Calculated properties

tetragonal CaCoB in P4/nmm, No. 129 by r²SCAN+rVV10 => density 3.59 g/cm³, energy above competing phases -17 meV/atom, cohesive energy 4.80 eV/atom, states at Fermi level 0.18 per eV per atom